Simulation summary

Calculations on CsCdTlCl6 (P312) with r2SCAN yield a lowest optical phonon at the zone centre (negative if imaginary) of 44.63 cm⁻¹.